When V₃PtB₄ (space group #47) is calculated with PBE, the bulk modulus is 264 GPa. When Mn2F7 (space group P-1) is calculated with r2SCAN+U, the largest atomic moment is 2.90 μB, the magnetisation is 0.71 T and the lead of parallel spins over the best other order is 2 meV per magnetic atom. We ran optB86b-vdW on Cd(NH₂)I (space group #25) and found that its volume is 18.4 Å³/atom. We ran r2SCAN on BaPt₂Ge₂ (space group #139) and found that its volume is 22.6 Å³/atom. We ran r2SCAN on Cs₃SbS₃ (space group #161) and found that its theoretical band gap is 2.85 eV. When LiFeRuO4 (space group Imma) is calculated with r2SCAN+U, the largest atomic moment is 3.96 μB and the magnetisation is 0.47 T. When CoHfTiO₅ (space group #36) is calculated with PBE, the volume is 12.6 Å³/atom. When MnV2N3 (space group P-62m) (no spin) is calculated with r2SCAN, the energy of formation is -0.90 eV/atom.